When the (021) surface plane of V2BaO6 [Pbam] is calculated with r2SCAN+rVV10, the surface formation energy is 0.64 J/m2.